Relaxed structures from a DFT study of Si on Hf's site near the interface of amorphous HfO2 on amorphous In3GaZn2O8

They can include metastable forms and reference structures, such as a clean host or a free molecule. Learned potentials proposed many of the starting structures, and made any amorphous part.

A periodic cell (Ga10Hf39In30O160SiZn20, charge +3, net moment 1 μB), relaxed in r2SCAN:
260
Lattice="11 0 0 0 11 0 0 0 26.6804" pbc="T T T"
O 4.38 5.752 0.334
In 1.733 9.238 0.27
O 5.105 0.001 0.501
Ga 0.835 4.077 0.738
O 3.492 8.26 0.72
In 9.643 1.817 0.937
O 10.504 5.383 0.91
Zn 5.06 1.861 1.079
O 0.406 7.774 1.126
O 7.033 5.287 1.398
Zn 6.908 7.367 1.416
O 7.436 9.659 1.476
O 8.849 7.333 1.561
In 9.629 9.377 1.787
In 1.892 0.944 1.95
O 0.582 2.596 1.903
In 4.862 9.501 1.948
O 0.7 10.207 1.905
O 1.943 5.053 1.971
In 3.655 6.512 2.105
Zn 7.212 0.425 2.239
O 3.572 2.149 2.415
Zn 5.907 4.117 2.387
In 8.889 5.254 2.351
Ga 0.732 6.448 2.415
O 9.219 0.399 2.468
O 6.432 2.27 2.498
O 9.148 3.192 2.786
O 5.403 7.605 2.755
O 3.129 10.403 2.924
Zn 3.026 3.797 3.268
O 2.114 7.336 3.305
O 4.61 5.013 3.453
O 5.786 10.71 3.522
O 10.489 5.933 3.671
In 1.535 9.25 3.709
Zn 4.226 0.847 3.832
O 10.247 9.081 3.893
Zn 7.73 2.423 3.957
In 0 3.348 3.981
O 0.67 1.258 4.281
O 7.876 5.611 4.268
In 9.926 0.113 4.514
In 5.758 6.559 4.647
In 9.232 7.379 4.691
O 1.854 3.959 4.762
O 7.988 0.694 4.945
O 7.261 8.06 4.957
In 6.617 9.934 5.305
O 3.472 1.336 5.489
O 7.062 3.095 5.705
O 9.811 3.64 5.659
O 3.839 6.921 5.68
Ga 8.142 4.623 5.848
O 1.842 9.333 5.772
In 1.518 1.089 6.238
In 2.6 5.279 6.17
O 4.737 9.716 6.342
O 6.258 5.451 6.382
O 10.62 0.009 6.537
Ga 3.344 8.476 6.533
O 9.922 7.887 6.581
Ga 4.249 0.42 6.895
Zn 5.518 3.599 6.855
In 7.646 1.412 6.96
Zn 0.314 9.155 6.999
O 7.431 10.355 7.2
O 5.557 1.614 7.385
O 3.848 4.251 7.469
O 8.792 5.285 7.468
O 1.049 5.47 7.503
In 10.579 3.941 7.693
O 2.74 0.291 7.922
O 0.834 2.21 7.94
Ga 9.148 7.019 7.964
O 9.075 2.311 8.108
Zn 6.354 6.039 8.194
O 2.806 8.082 8.265
In 10.305 0.553 8.585
O 7.521 7.532 8.749
O 6.298 4.069 8.809
O 0.493 9.744 8.895
Zn 1.461 6.698 8.993
In 7.016 9.65 9.076
Zn 2.128 1.896 9.344
O 10.404 6.975 9.322
Zn 5.414 1.328 9.392
In 2.647 9.78 9.535
In 4.273 4.477 9.567
O 5 10.396 9.587
O 7.277 1.205 9.71
O 9.041 9.987 9.745
In 7.995 3.341 9.759
O 10.043 4.206 9.826
O 5.23 6.438 9.829
O 3.966 2.446 9.851
O 2.602 5.623 10.278
Ga 10.498 8.757 10.268
O 10.39 1.147 10.568
O 2.303 0.441 10.766
Ga 9.785 5.844 10.839
O 1.302 7.999 10.757
In 6.983 7.061 10.972
O 7.949 5.224 11.115
In 3.717 7.179 11.152
O 6.698 9.121 11.193
In 8.467 0.504 11.259
O 1.645 2.927 11.258
O 9.149 7.594 11.367
Ga 5.176 10.139 11.548
In 10.582 2.99 11.596
O 3.588 9.161 11.566
Zn 0.721 0.315 11.817
O 8.467 2.663 11.82
In 3.574 1.932 11.883
O 4.024 4.076 12.094
O 5.47 0.926 12.228
In 1.977 4.764 12.188
O 10.765 9.644 12.175
O 10.817 5.125 12.281
O 5.428 6.743 12.555
Zn 7.884 4.185 12.849
In 1.198 8.182 12.842
O 8.183 10.709 13.142
O 10.843 1.521 13.217
O 2.642 6.602 13.158
In 9.112 8.666 13.154
Ga 4.952 5.096 13.27
O 2.715 0.989 13.581
O 5.233 9.91 13.665
O 6.295 4.012 13.868
O 10.639 7.311 13.978
Zn 5.8 8.074 13.962
O 1.19 3.834 14.081
Hf 6.345 0.529 14.202
O 8.771 5.275 14.19
O 7.637 7.93 14.27
Zn 3.41 10.253 14.28
Zn 9.687 0.53 14.406
Hf 1.332 1.872 14.64
Hf 10.817 5.328 14.607
O 2.122 8.798 14.657
O 4.208 5.301 14.985
O 5.168 1.926 15.209
O 8.079 0.873 15.328
Hf 3.071 7.019 15.324
O 0.384 0.154 15.481
O 9.732 3.682 15.515
Zn 8.103 6.632 15.57
O 4.816 8.024 15.655
Hf 5.643 3.978 15.837
O 1.431 5.975 15.842
O 3.136 10.675 16.21
O 6.012 10.769 16.182
O 2.421 2.295 16.272
O 6.653 5.582 16.449
O 9.953 6.274 16.437
O 7.318 2.957 16.619
Hf 1.349 9.769 16.677
Hf 4.276 1.149 16.909
Si 8.831 3.531 16.866
O 7.606 7.976 17.078
Hf 5.784 8.939 17.18
Hf 7.674 0.846 17.268
O 2.489 7.898 17.267
O 4.452 3.499 17.404
O 10.835 8.412 17.369
O 0.366 4.259 17.61
Hf 0.77 6.508 17.74
O 9.403 10.788 17.7
O 9.332 2.293 17.887
Hf 2.179 3.413 17.913
O 8.752 4.784 17.897
O 5.909 1.292 18.307
Hf 9.037 8.829 18.33
Hf 7.007 6.122 18.367
O 1.325 10.719 18.45
O 5.317 7.422 18.474
O 4.484 9.959 18.482
O 7.205 10.041 18.531
O 3.383 1.85 18.707
O 2.321 5.301 18.784
O 0.934 2.214 19.075
Hf 10.549 0.597 19.201
Hf 10.259 3.786 19.346
O 6.051 4.782 19.318
Hf 3.616 8.214 19.417
Hf 5.238 3 19.474
O 10.735 5.914 19.504
O 8.39 7.209 19.47
O 1.509 7.755 19.721
O 10.054 9.525 19.956
Hf 5.925 10.743 20.059
Hf 2.518 0.721 20.151
O 9.837 2.011 20.53
O 6.859 2.405 20.458
O 8.718 4.521 20.524
Hf 1.592 5.828 20.682
O 3.654 6.681 20.743
O 2.712 9.749 20.746
O 4.531 1.076 20.76
O 5.081 9.088 20.89
O 0.615 0.229 20.99
O 0.506 4.031 21.027
O 4.289 3.722 21.136
Hf 9.33 6.33 21.121
Hf 0.704 9.095 21.207
O 7.355 10.662 21.397
O 2.282 1.962 21.754
Hf 7.58 3.489 21.91
O 0.136 6.999 21.872
Hf 0.263 2.16 22.078
O 8.071 7.598 22.075
O 6.455 5.187 22.343
Hf 4.44 5.508 22.253
O 2.293 5.629 22.566
Hf 3.926 9.133 22.611
Hf 4.171 2.17 22.671
Hf 8.229 9.508 22.662
O 1.986 8.57 22.822
O 10.248 9.403 22.781
O 8.897 5.303 22.98
O 4.193 0.04 23.113
O 6.249 2.366 23.18
O 8.996 2.578 23.17
O 4.865 7.375 23.278
O 4.088 4.058 23.645
O 0.592 0.689 23.702
O 0.478 3.267 23.794
Hf 7.288 6.566 23.774
Hf 1.385 6.874 23.846
O 8.643 10.899 24.24
O 7.3 8.627 24.26
Hf 9.761 4.215 24.515
Hf 7.563 1.683 24.602
O 3.24 1.844 24.57
Hf 10.535 10.244 24.691
O 3.784 9.191 24.847
O 6.156 0.197 24.893
O 10.967 5.898 24.901
O 5.797 5.792 24.991
O 2.842 6.311 25.061
Hf 1.193 1.901 25.247
O 0.604 8.494 25.239
Hf 4.147 0.116 25.258
O 8.052 3.495 25.382
O 8.463 6.209 25.422
Hf 3.871 4.321 25.617
Hf 4.533 7.38 25.592
Hf 7.304 9.9 26.059
O 10.875 0.561 26.192
O 10.603 3.12 26.175
O 9.304 9.141 26.21
O 2.177 3.507 26.284
Zn 6.798 4.65 26.274
Hf 10.045 7.101 26.348
O 5.304 3.171 26.394
O 2.408 0.292 26.503
O 7.951 0.964 26.61
O 6.074 8.3 26.567

A periodic cell (Ga10Hf39In30O160SiZn20, charge +4), relaxed in r2SCAN:
260
Lattice="11 0 0 0 11 0 0 0 26.6804" pbc="T T T"
O 7.89 0.904 0.045
O 4.374 5.7 0.317
In 1.731 9.239 0.275
O 5.081 10.993 0.526
Ga 0.849 4.069 0.748
O 3.473 8.228 0.716
O 10.512 5.378 0.905
In 9.637 1.814 0.957
Zn 5.012 1.876 1.052
O 0.386 7.774 1.136
O 7.004 5.308 1.428
Zn 6.924 7.401 1.47
O 7.446 9.578 1.493
O 8.854 7.314 1.597
In 9.674 9.356 1.794
O 0.577 2.604 1.924
In 4.824 9.474 1.947
O 0.741 10.181 1.946
In 1.871 0.939 2.038
O 1.941 5.026 2.006
Zn 7.197 0.413 2.09
In 3.67 6.468 2.089
In 8.889 5.229 2.333
O 3.563 2.153 2.408
Zn 5.93 4.1 2.436
Ga 0.744 6.444 2.415
O 9.216 0.361 2.469
O 6.396 2.238 2.507
O 9.121 3.165 2.768
O 5.387 7.59 2.77
O 3.153 10.399 2.983
Zn 3.024 3.78 3.313
O 2.141 7.309 3.298
O 4.609 4.988 3.476
O 5.837 10.694 3.472
O 10.514 5.878 3.664
Zn 4.316 0.869 3.784
In 1.588 9.21 3.772
Zn 7.73 2.347 3.942
O 10.296 9.057 3.903
In 10.993 3.384 3.958
O 0.703 1.264 4.236
O 7.893 5.595 4.239
In 9.973 0.096 4.512
In 5.774 6.54 4.656
In 9.255 7.353 4.674
O 1.864 3.857 4.845
O 7.284 8.039 4.928
O 8.031 0.655 4.953
In 6.653 9.914 5.28
O 3.553 1.375 5.433
O 9.822 3.645 5.645
O 7.084 3.049 5.68
Ga 8.133 4.606 5.823
O 3.892 6.868 5.756
O 1.9 9.166 5.835
In 1.577 1.303 6.185
In 2.643 5.23 6.208
O 4.762 9.704 6.325
O 6.296 5.403 6.355
O 10.739 0.054 6.517
O 9.926 7.94 6.548
Ga 3.424 8.421 6.615
Ga 4.277 0.421 6.839
Zn 5.534 3.55 6.822
In 7.667 1.378 6.961
Zn 0.339 9.178 6.979
O 7.445 10.325 7.191
O 5.586 1.579 7.404
O 8.806 5.325 7.424
O 3.862 4.156 7.48
O 1.056 5.535 7.477
In 10.586 3.993 7.663
O 2.752 0.378 7.842
O 0.883 2.308 7.921
Ga 9.145 7.074 7.92
O 9.121 2.294 8.061
Zn 6.488 6.002 8.155
O 2.991 8.077 8.434
In 10.388 0.565 8.556
O 7.546 7.555 8.735
O 6.377 4.021 8.76
O 0.564 9.719 8.895
Zn 1.407 6.678 9.007
In 7.046 9.658 9.084
O 10.393 6.999 9.28
Zn 5.438 1.3 9.421
Zn 2.156 2.044 9.357
In 2.685 9.953 9.446
In 4.392 4.435 9.542
O 4.963 10.381 9.597
O 7.312 1.147 9.692
In 8.063 3.291 9.687
O 9.095 9.993 9.714
O 10.048 4.233 9.793
O 5.359 6.378 9.758
O 4.029 2.446 9.916
O 2.707 5.611 10.184
Ga 10.529 8.757 10.274
O 10.433 1.195 10.512
In 3.761 7.353 10.646
O 2.308 0.529 10.734
Ga 9.772 5.894 10.788
O 1.271 7.805 10.779
O 7.959 5.248 11.092
In 6.976 7.078 11.077
In 8.552 0.485 11.241
O 1.671 3.01 11.163
O 6.653 9.13 11.162
O 9.145 7.636 11.347
O 3.47 9.165 11.526
In 10.628 3.032 11.581
Ga 5.119 10.123 11.588
Zn 0.761 0.351 11.823
O 8.502 2.65 11.757
In 3.567 1.95 11.957
In 2.075 4.827 12.066
O 10.842 9.648 12.07
O 5.452 0.916 12.227
O 4.085 4.077 12.168
O 10.809 5.193 12.209
O 5.208 6.847 12.469
Zn 7.749 4.09 12.654
In 1.363 8.311 12.818
O 10.81 1.498 13.119
In 9.133 8.732 13.146
O 8.188 10.712 13.127
Ga 4.911 5.222 13.314
O 2.223 6.436 13.485
O 2.618 0.995 13.583
O 5.19 9.852 13.601
O 1.219 3.857 13.933
O 6.494 4.453 13.89
O 10.659 7.511 13.97
O 7.664 7.599 14.014
Zn 5.814 8.033 13.992
Hf 6.337 0.462 14.201
Hf 0.187 5.605 14.328
Zn 3.413 10.34 14.367
Zn 9.638 0.78 14.55
Hf 1.166 1.962 14.677
O 2.217 8.789 14.715
O 5.376 2.07 15.082
O 9.475 4.913 15.15
O 4.275 5.333 15.058
O 0.393 0.048 15.373
O 7.98 0.65 15.43
Hf 3.077 6.994 15.466
O 10.239 2.477 15.578
Zn 8.214 6.639 15.579
O 4.809 8.04 15.671
Hf 5.95 4.031 15.845
O 1.305 5.993 16.019
O 5.703 10.781 16.051
O 2.45 2.459 16.166
O 3.064 10.844 16.264
Si 9.478 3.739 16.372
O 7.862 3.154 16.465
O 6.7 5.731 16.47
Hf 1.327 9.858 16.642
Hf 4.336 1.339 16.773
O 7.561 8.139 16.968
Hf 5.741 9.07 17.164
O 4.705 3.466 17.301
O 9.581 6.358 17.285
O 10.843 8.45 17.314
Hf 7.849 1.056 17.381
O 10.924 3.934 17.403
O 2.532 7.888 17.365
O 8.898 5.11 17.712
O 9.461 10.755 17.67
Hf 1.927 3.323 17.862
Hf 0.678 6.655 17.874
O 5.949 1.369 18.201
Hf 9.012 8.826 18.259
O 9.18 2.115 18.442
Hf 6.918 6.252 18.385
O 5.293 7.488 18.46
O 4.455 9.982 18.543
O 7.202 10.139 18.505
O 1.263 10.76 18.46
O 3.324 1.956 18.62
O 2.069 5.13 18.726
O 0.842 2.196 19.138
Hf 10.442 0.561 19.299
O 6.087 4.791 19.27
Hf 5.225 3.022 19.416
Hf 3.567 8.22 19.392
Hf 10.138 3.678 19.476
O 8.303 7.275 19.517
O 10.689 5.818 19.553
O 1.427 7.7 19.705
O 10.014 9.5 19.957
Hf 2.5 0.693 20.052
Hf 5.914 10.737 20.053
O 6.788 2.385 20.49
O 8.616 4.514 20.502
O 3.59 6.593 20.634
O 4.494 1.065 20.677
Hf 1.525 5.758 20.707
O 2.679 9.708 20.714
O 9.825 1.987 20.802
O 5.074 9.077 20.911
O 0.635 0.19 21.02
O 4.272 3.722 21.095
O 0.471 3.989 21.091
Hf 9.269 6.324 21.117
Hf 0.661 9.088 21.216
O 7.332 10.651 21.418
O 2.305 1.932 21.697
Hf 7.554 3.437 21.946
O 0.09 6.969 21.876
Hf 0.34 2.117 22.145
O 8.059 7.594 22.122
Hf 4.414 5.496 22.198
O 6.432 5.162 22.341
Hf 4.155 2.159 22.629
O 2.277 5.626 22.566
Hf 3.902 9.137 22.596
Hf 8.189 9.514 22.698
O 1.957 8.557 22.813
O 10.211 9.415 22.799
O 8.869 5.256 22.981
O 4.187 0.043 23.101
O 6.215 2.359 23.227
O 8.888 2.578 23.322
O 4.802 7.353 23.254
O 4.061 4.052 23.598
O 0.62 0.649 23.756
O 0.449 3.234 23.85
Hf 7.276 6.529 23.77
Hf 1.368 6.865 23.846
O 7.249 8.597 24.283
O 8.596 10.888 24.31
O 3.228 1.85 24.558
Hf 9.72 4.184 24.562
Hf 7.494 1.708 24.689
Hf 10.508 10.231 24.714
O 3.773 9.187 24.846
O 6.131 0.165 24.921
O 10.947 5.885 24.892
O 5.776 5.776 24.98
O 2.82 6.293 25.07
Hf 4.128 0.116 25.251
Hf 1.19 1.874 25.303
O 0.59 8.481 25.251
O 8.452 6.175 25.43
O 8.065 3.462 25.559
Hf 3.869 4.281 25.574
Hf 4.508 7.36 25.572
Hf 7.283 9.845 26.046
O 10.842 0.536 26.234
O 10.613 3.1 26.212
O 9.288 9.102 26.222
O 5.323 3.111 26.312
O 2.188 3.492 26.301
Zn 6.764 4.678 26.302
Hf 10.047 7.08 26.337
O 2.396 0.295 26.516
O 6.047 8.27 26.597

A periodic cell (Ga10Hf39In30O160SiZn20, charge +4), relaxed in r2SCAN:
260
Lattice="11 0 0 0 11 0 0 0 26.6804" pbc="T T T"
O 4.342 5.732 0.306
In 1.721 9.242 0.275
O 5.072 0.013 0.519
Ga 0.829 4.083 0.749
O 3.483 8.255 0.703
O 10.485 5.38 0.887
In 9.629 1.825 0.959
Zn 5.022 1.888 1.08
O 0.394 7.77 1.121
O 7.003 5.313 1.413
Zn 6.905 7.402 1.446
O 7.423 9.624 1.473
O 8.843 7.332 1.551
In 9.629 9.372 1.79
O 0.566 2.607 1.914
O 0.696 10.203 1.911
In 1.865 0.951 1.995
O 1.928 5.057 1.983
In 4.828 9.506 1.958
In 3.652 6.499 2.094
Zn 7.187 0.427 2.168
In 8.878 5.254 2.342
O 3.553 2.159 2.422
Zn 5.919 4.124 2.435
Ga 0.73 6.459 2.424
O 9.195 0.386 2.47
O 6.418 2.272 2.491
O 9.126 3.189 2.78
O 5.38 7.611 2.754
O 3.118 10.412 2.945
Zn 3.014 3.803 3.29
O 2.119 7.348 3.293
O 4.596 5.019 3.462
O 5.79 10.722 3.503
O 10.482 5.929 3.663
In 1.529 9.249 3.729
Zn 4.237 0.861 3.829
O 10.246 9.079 3.897
Zn 7.713 2.407 3.962
In 10.98 3.364 3.987
O 0.669 1.258 4.262
O 7.87 5.618 4.255
In 9.919 0.116 4.514
In 5.745 6.573 4.66
In 9.22 7.377 4.694
O 1.839 3.946 4.785
O 7.253 8.078 4.93
O 7.986 0.694 4.961
In 6.619 9.95 5.306
O 3.476 1.354 5.482
O 7.045 3.094 5.7
O 9.786 3.636 5.66
O 3.828 6.919 5.696
Ga 8.107 4.635 5.848
O 1.84 9.327 5.786
In 1.518 1.134 6.229
In 2.597 5.268 6.193
O 4.73 9.727 6.334
O 6.27 5.468 6.378
O 10.627 0.044 6.533
Ga 3.344 8.479 6.545
O 9.898 7.916 6.581
Ga 4.25 0.434 6.886
Zn 5.503 3.606 6.868
In 7.642 1.43 6.972
Zn 0.294 9.18 6.984
O 7.415 10.37 7.217
O 5.554 1.616 7.409
O 3.831 4.245 7.496
O 8.795 5.298 7.459
O 1.03 5.483 7.502
In 10.554 3.959 7.693
O 2.744 0.323 7.924
O 0.832 2.238 7.946
Ga 9.152 7.024 7.964
O 9.061 2.329 8.137
Zn 6.343 6.062 8.181
O 2.827 8.096 8.291
In 10.315 0.59 8.586
O 6.305 4.109 8.843
O 7.53 7.529 8.773
O 0.492 9.772 8.879
Zn 1.461 6.708 8.978
In 7.022 9.647 9.09
Zn 2.149 1.916 9.329
O 10.423 6.987 9.31
Zn 5.397 1.323 9.402
In 2.639 9.81 9.531
In 4.269 4.49 9.57
O 5.001 10.39 9.623
O 9.041 10.026 9.747
O 7.256 1.25 9.752
In 7.971 3.364 9.813
O 10.003 4.245 9.846
O 5.226 6.457 9.833
O 3.969 2.462 9.885
Ga 10.507 8.782 10.232
O 2.595 5.642 10.294
O 10.401 1.182 10.576
O 1.315 8.036 10.74
O 2.302 0.47 10.761
Ga 9.779 5.876 10.856
In 6.976 7.049 10.983
In 3.707 7.218 11.12
O 6.709 9.114 11.217
In 8.481 0.542 11.256
O 1.636 2.958 11.282
O 7.971 5.251 11.291
O 9.168 7.64 11.308
In 10.575 3.026 11.597
O 3.566 9.186 11.615
Ga 5.182 10.134 11.575
Zn 0.738 0.384 11.846
In 3.568 1.942 11.911
O 8.473 2.674 11.866
O 4.024 4.088 12.129
In 1.978 4.791 12.198
O 10.78 9.703 12.159
O 5.458 0.923 12.27
O 10.75 5.147 12.335
O 5.392 6.791 12.551
In 1.244 8.277 12.812
Zn 8.007 4.162 13.011
In 9.092 8.739 13.047
O 8.172 10.717 13.137
Ga 4.995 5.133 13.239
O 2.592 6.614 13.198
O 10.815 1.585 13.251
O 2.665 1.008 13.586
O 5.264 9.88 13.676
O 6.344 4.084 13.879
O 10.644 7.377 13.908
Zn 5.869 8.056 13.991
O 1.209 3.92 14.1
O 7.721 7.729 14.128
Hf 6.366 0.508 14.209
Zn 3.406 10.299 14.244
Zn 9.699 0.531 14.424
Hf 10.913 5.503 14.611
Hf 1.282 1.964 14.679
O 2.142 8.817 14.651
O 9.029 4.502 14.875
O 4.259 5.326 14.986
O 5.149 1.945 15.194
Hf 3.093 7.062 15.315
O 0.402 0.155 15.448
O 8.097 0.825 15.352
Zn 8.55 7.059 15.638
O 4.873 7.99 15.671
Hf 5.519 3.891 15.781
O 1.52 5.945 15.893
O 5.95 10.767 16.138
O 2.541 2.238 16.237
O 10.731 2.92 16.19
O 3.159 10.623 16.213
O 6.975 5.428 16.327
O 7.345 2.984 16.449
Si 8.273 4.322 16.362
O 10.119 6.259 16.366
Hf 1.329 9.851 16.687
Hf 4.32 1.053 16.909
O 7.623 7.995 17.067
O 0.268 3.708 17.159
Hf 5.795 8.992 17.169
Hf 7.815 0.999 17.324
O 2.486 7.943 17.266
O 4.438 3.563 17.446
O 10.814 8.514 17.394
O 9.472 10.752 17.636
Hf 0.713 6.687 17.683
Hf 2.281 3.304 17.892
O 8.75 4.678 17.861
O 5.959 1.329 18.283
O 9.174 2.067 18.348
Hf 7.015 6.163 18.365
O 5.34 7.418 18.427
Hf 9.016 8.913 18.378
O 4.505 9.984 18.458
O 7.227 10.078 18.523
O 1.319 10.777 18.463
O 2.026 5.16 18.63
O 3.411 1.796 18.694
O 0.897 2.268 19.064
Hf 10.49 0.63 19.244
Hf 10.054 3.693 19.315
O 6.079 4.783 19.257
O 10.67 5.853 19.352
Hf 3.597 8.206 19.396
Hf 5.284 2.992 19.486
O 8.348 7.205 19.472
O 1.47 7.744 19.669
O 10.003 9.559 20.001
Hf 5.928 10.739 20.062
Hf 2.509 0.693 20.157
O 6.847 2.395 20.52
O 8.631 4.502 20.491
Hf 1.502 5.781 20.605
O 3.611 6.559 20.558
O 9.843 2.02 20.698
O 2.7 9.719 20.718
O 4.53 1.048 20.757
O 5.054 9.063 20.859
O 0.632 0.228 21.007
O 0.393 4.074 21.024
O 4.28 3.707 21.093
Hf 9.31 6.287 21.098
Hf 0.684 9.096 21.207
O 7.336 10.624 21.408
O 2.294 1.99 21.725
O 0.104 6.995 21.783
Hf 7.583 3.475 21.98
Hf 0.302 2.198 22.113
O 8.099 7.574 22.075
Hf 4.399 5.508 22.186
O 6.422 5.173 22.335
O 2.263 5.65 22.484
Hf 3.91 9.144 22.612
Hf 4.171 2.172 22.67
Hf 8.233 9.491 22.676
O 1.972 8.563 22.798
O 10.254 9.395 22.791
O 8.871 5.244 22.952
O 4.166 0.054 23.113
O 6.231 2.375 23.223
O 4.807 7.358 23.208
O 8.95 2.574 23.281
O 4.054 4.077 23.595
O 0.6 0.695 23.723
O 0.466 3.287 23.827
Hf 7.279 6.537 23.758
Hf 1.381 6.859 23.821
O 7.274 8.597 24.242
O 8.621 10.88 24.262
O 3.248 1.872 24.578
Hf 9.727 4.214 24.566
Hf 7.536 1.687 24.665
Hf 10.53 10.248 24.702
O 3.79 9.189 24.828
O 6.14 0.175 24.905
O 10.958 5.906 24.873
O 5.785 5.801 24.979
O 2.831 6.296 25.017
O 0.606 8.495 25.233
Hf 4.132 0.121 25.268
Hf 1.181 1.899 25.277
O 8.474 6.174 25.389
O 8.036 3.486 25.478
Hf 3.853 4.295 25.58
Hf 4.514 7.37 25.587
Hf 7.296 9.865 26.044
O 10.851 0.557 26.21
O 10.594 3.108 26.191
O 9.296 9.123 26.201
O 2.165 3.513 26.292
Zn 6.753 4.665 26.297
Hf 10.047 7.099 26.334
O 5.295 3.15 26.351
O 2.389 0.298 26.499
O 6.065 8.281 26.555
O 7.923 0.931 26.658
